Within rev-vdW-DF2, the Rh(acac)3* → Rh(acac)2* + acac* step on rhodium (111) bearing 0.6 adsorbed acetylacetonate per nm² (1.57 nm² cell, acac: acetylacetonate) (remark: an earlier saddle may be higher) is found to have a r(Rh···O) of the scissile bond in the transition structure of 2.85 Å, a TS imaginary mode frequency with a frozen slab (absolute value) of 97 1/cm, a q_Bader(ads) at the TS of -0.95 e and a ZPE correction to the forward barrier of -0.07 eV.